[optB88-vdW] Hf3ZrO8 [P-4m2] (remark: doubtful: it includes the strain energy of another functional's geometry): energy of formation = -3.84 eV per atom
[PET-OMat-S (machine-learned potential)] RbNaLiNiO2 [I-4m2, no. 119]: lowest optical phonon at the zone centre (negative if imaginary) = -170.0 cm⁻¹